Calculated properties

TiAu₂ [I4/mmm] by r2SCAN meta-GGA -> net moment 0.2 μB per atom
CoNiIn₂ [P3m1], in the AgNiIn₂ lattice by rSCAN -> net moment 0.6 μB per atom
Pd₃Ni₅ [Cmmm] by TM -> net moment 0.6 μB per atom
CoNb2O6 [P42/mnm] by r2SCAN+rVV10 -> net moment 0.3 μB per atom